monoclinic Ga2O3, As replacing O, on O bonded to 3 Ga at 1.91 Å on average, magnetization 1 μB per cell at charge +2 and 0 μB per cell at charge +1, not the lowest-energy form at charge +1
functional: r²SCAN
remark: one charge is never the lowest (negative U); such values missed their lab check
lattice relaxation energy in charge state +2, starting from the relaxed structure of charge state +1: 0.98 eV
SHR in charge state +2, from the geometry of charge state +1: 29
effective mode energy in charge state +2, one-dimensional +2/+1 configuration coordinate: 27 meV
lattice relaxation energy in charge state +1, starting from the relaxed structure of charge state +2: 1.03 eV
SHR in charge state +1, from the geometry of charge state +2: 29
effective mode energy in charge state +1, one-dimensional +2/+1 configuration coordinate: 29 meV

Si(001)(2×1)-H, band of the Si-H stretch of SiH2 bonded to two Si (the lower in wavenumber of 2 such; one mode per cell) at the reacting site before the step H* + H* → H2(g) (with one atom from each of two neighbouring top atoms that aren't dimerised (SiH-H and GeH-H); each site atom also has an outer H), supercell cross-section 2.4 nm²
functional: r2SCAN+rVV10
harmonic vibrational frequency: 2162 cm⁻¹
anharmonic frequency (Morse estimate): 2085 cm⁻¹
harmonic frequency ω of the deuterated analog (D for H): 1550 cm⁻¹

clean (10-10) facet of wurtzite-structure ZnO, reaction Zn(HCOO)2* + 2 H* (on O) → Zn vacancy holding 2 H + Zn(HCOO)2(g) at a top Zn atom (originally bonded to 3 O), 1.34 nm^2 surface supercell
functional: RPBE//r2SCAN+rVV10
remark: not checked against measurements; a state may be metastable
desorption energy (E_des) of the etch product: 1.73 eV

(01-12) twin boundary in corundum Al2O3
functional: r²SCAN
remark: from thin grains and few k-points, so it can be tenths of an eV off
calculated energy gap Eg: 6.85 eV

HCOOH on the siloxane-terminated α-quartz SiO2(0001) surface, not dissociated, surface concentration 0.70E14 cm-2
functional: r2SCAN+rVV10
surface deformation energy: 0.02 eV
adsorbate strain energy (distortion/interaction analysis): 0.00 eV
interaction energy between the deformed adsorbate and the deformed surface: -0.38 eV
nonlocal correlation contribution to the adsorption energy (dispersion): -0.14 eV
ΔE_ZPE on adsorption: 0.02 eV
top harmonic vibrational wavenumber of the adsorbate: 3654 cm⁻¹

4-monolayer-thick WS2 nanosheet in an AbA-BcB-AbA-BaB arrangement, stacking sequence read from the bottom up, capital letters denote anions
functional: rev-vdW-DF2 with spin-orbit coupling
remark: not checked against measurements
absolute Γ-point VBM position (referenced to the vacuum above): -5.349 eV
share of the VBM partial charge density in layer 1 from the bottom: 12 %
share of the VBM partial charge density in layer 2 from the bottom: 47 %
share of the VBM partial charge density in layer 3 from the bottom: 34 %
share of the VBM partial charge density in layer 4 from the bottom: 7 %
EC − E_vac,top at 0.53 of the Γ→K path: -4.342 eV

InGaZnO4 quenched into the amorphous state at 3 K ps⁻¹, Ga atom (bonded to 4 O; 2.71 Å from the defect) at interstitial H (charge -1; as H on metal; nearest metals Zn at 1.6 Å, Zn at 1.7 Å, Ga at 2.7 Å, In at 2.9 Å and In at 3.3 Å)
functional: LAK on r2SCAN geometries
remark: such values missed their lab check; a learned potential made the glass; usually not the lowest form at this charge
quadrupole interaction constant C_Q of the ⁷¹Ga nucleus: 19.6 MHz

the reaction Ir(hfac)(CO)* → Ir(hfac)* + CO* on Ir(211), hfac: hexafluoroacetylacetonate
functional: rev-vdW-DF2
remark: this method missed its lab check
activation energy (Ea) relative to the adsorbed reactant state: 0.23 eV

M-phase (P21/c) HfO2 (-101) film with 8 layers of metal ions and vacuum on both sides, 2×1 surface cell, no adsorbates
functional: r2SCAN+rVV10
remark: not checked against measurements
mean QTAIM charge of the cations in cation plane 1 from the surface (top and bottom averaged): 2.58 e
mean QTAIM charge of the cations in cation plane 2 from the surface (top and bottom averaged): 2.65 e
mean QTAIM charge of the cations in cation plane 3 from the surface (top and bottom averaged): 2.65 e
mean QTAIM charge of the cations in cation plane 4 from the surface (top and bottom averaged): 2.65 e

B substituting for Si at the coincidence interface of tetragonal WSi2(110) with Ti-terminated TiN(111), one solute atom per 0.71 nm², matched at 4:9 surface cells, rotated by 0.2°, TiN strained by 1.2% and 0.4%
functional: RPBE
remark: the same calculation in r2SCAN missed its lab check; an idealized interface, with no sites tried inside the TiN; the conductor would break within itself first
change in Griffith work of interfacial separation per solute atom (Rice-Wang, negative if embrittling), solute on the TiN fracture surface: 1.22 eV

alpha-MoSi2 (I4/mmm), Zn replacing Mo
functional: GGA-PBEsol
remark: not checked against measurements
lowest eigenvalue of the elastic dipole tensor (positive for lattice expansion): -0.5 eV
intermediate eigenvalue of the elastic dipole tensor (positive for lattice expansion): 6.6 eV
P1 (elastic dipole principal values ordered P1 ≥ P2 ≥ P3, positive for dilatation of the crystal): 6.6 eV

gas-phase reaction CH3C(CH2)CCH → CH2CCCH + CH3
functional: a collision-limit estimate on ωB97M(2)//PBE0-D3(BJ) with Lindemann falloff
remark: not checked against measurements
decadic logarithm of the maximum rate coefficient in s⁻¹ at 300 °C in 100 Pa of N2: -16.9

amorphous MoO3 with 4.1 OH per nm² (a model of molybdenum's native oxide), reaction MoOF4 → MoOF3* + F*, 1.46 nm² cell, gas at 10 Pa
functional: transition-state theory on optB88-vdW//r2SCAN+rVV10
remark: r2SCAN+rVV10 missed its lab check on sticking probabilities; from a constrained structure, not a true saddle; one patch of a glass that a learned potential made; the product can fall back, so it assumes a further step that takes 1 s; with estimated vibrations
log10(net TOF / s⁻¹) at 150 °C, without competing reactions: -5.2
log10(net TOF / s⁻¹) at 250 °C, without competing reactions: -6.7
log10(net TOF / s⁻¹) at 350 °C, without competing reactions: -7.7
log10(net TOF / s⁻¹) at 450 °C, without competing reactions: -8.4

Rh (fcc) sigma-9 (114)[1-10] symmetric tilt boundary containing Cu, area per solute atom of 1.23 nm²
functional: GGA-PBEsol
remark: only its sign in r2SCAN was checked against measurements; the fracture surfaces are metastable
solute-induced change in the work of separation per solute atom in the Rice-Wang model, solute staying where cleavage leaves it (negative = embrittling): -0.37 eV

amorphous HfOF2 model, reaction Hf* + 4 F* + CH4(g) → Hf vacancy + HfF3(CH3)(g) + HF(g) at a top Hf atom (originally bonded to 6 F), 1.39 nm^2 surface supercell
functional: RPBE//r2SCAN+rVV10
remark: r2SCAN+rVV10 missed its lab check on which materials etch; one site of one small amorphous model
overall energy of reaction per atom etched: 2.96 eV

Ga in place of one Ta atom 1.2 Å below the Si-terminated TaSi2(10-12) surface, Ga relaxes off the site
functional: BEEF-vdW on rescaled rev-vdW-DF2 geometries
remark: the same calculation in rev-vdW-DF2 missed its lab check on pure metals
substitution energy of Ga for Ta (Ga referenced to gas-phase GaH3 minus 3/2 H2, Ta to solid Ta): 0.36 eV
segregation energy E_seg with respect to the same type of site at a depth of 4.2 Å (negative if this site is favoured): -2.32 eV

gaseous HfF4(PH3), name: tetrafluoro(phosphine)hafnium
functional: binary-encounter-Bethe (BEB) theory on Hartree-Fock orbitals with an ωB97M-V threshold
remark: not checked against measurements; Hartree-Fock's electronic state may differ from DFT's
electron-impact TICS at 100 eV: 10.7 Å²
electron-impact TICS at 200 eV: 9.46 Å²
electron-impact TICS at 500 eV: 6.08 Å²
electron-impact TICS at 1000 eV: 3.83 Å²

GaMe3 adsorbed on AlN(0001), with NH2 on three in four of the top Al atoms and NH3 on the rest, coverage 1.00 per nm², intact
functional: rev-vdW-DF2//r2SCAN+rVV10
remark: not checked against measurements; the slab has an unscreened polarization field
energy of adsorption, negative when adsorption is favorable: -0.62 eV

RhAl (Pm-3m), free-standing 0.49 nm diameter [110] nanowire, 6 atoms per repeat, as Al3Rh3
functional: PBEsol on rescaled r2SCAN geometries
remark: not checked against measurements
E − E_bulk per atom at 0 K: 1.824 eV atom⁻¹
effective surface energy γ_eff at 0 K (excess energy per nominal area): 2.72 J m-2

the transition state of the gas-phase reaction HfI4 + SiF(OH)(OSiH3)2 → Hf(OSiF(OSiH3)2)I3 + HI, singlet path; second reactant: a molecular model of a silanol beside a fluoride; surface modeled: silica
functional: ωB97X-D3(BJ)
remark: another of the model's groups binds in the highest saddle, which may lie too low
imaginary frequency ν‡ (absolute value): 758 cm⁻¹
r_Hf–O (extra reactant–reactant bond): 2.35 Å
MBO(Hf–O) for the additional bond between reactants 1 and 2: 0.28
Hirshfeld fragment charge (first reactant): 0.07 e

Ge (Fd-3m) doped with 0.781 at.% substitutional B (3.4×10²⁰ cm⁻³), periodic dopants in the neutral charge state, undoped r2SCAN lattice vectors, spin-orbit effects omitted, bottom of the conduction band taken at L
functional: TASK on r2SCAN geometries
remark: not checked against measurements
valence band maximum relative to the Fermi level in the undoped crystal with the same hole density and a uniform neutralising background: 0.235 eV

the reaction CoCp2* + H* → Co(Cp)* + CpH* on Co/Si-terminated CoSi(100)
functional: RPBE//rev-vdW-DF2
remark: the path may rise further; only an estimate, as no saddle converged
activation energy Ea (reference: reactants adsorbed separately): 1.82 eV

gas-phase dissociation Ta(allyl)Cl4 → Ta(allyl)Cl3 + Cl
functional: r2SCAN-D4//ωB97X-D3(BJ)
remark: not checked against measurements
BDE at 0 K: 3.39 eV

gaseous SbOCl⁺, doublet, cation of: chlorooxoantimony
functional: ωB97X-D3(BJ)
E_ZPE: 0.081 eV